Computed values

OFR2 predicts that a neutral S vacancy (next to 1 Mo and 2 Nb) in Nb2MoVS8 [Pmm2] (24-atom cell) has a density of states within about 0.4 eV of the Fermi level of 0.406 states/eV per atom, a spin polarisation near the Fermi level of -22.41 %, a net spin moment of the cell of 4.626 μB and a largest spin moment on one atom of 1.135 μB.
r2SCAN+SOC gives Ca1 In6 Pd6 [Immm] a density of states within about 0.4 eV of the Fermi level of 0.485 states/eV per atom.
PBEsol gives a V9 W1(010) slab [P21/m] (6.3 Å film) a work function of 4.9 eV.
r2SCAN+rVV10 predicts that Ca1 Cu2 Si1 [P63/mmc] has a volume of 18 Å³/atom.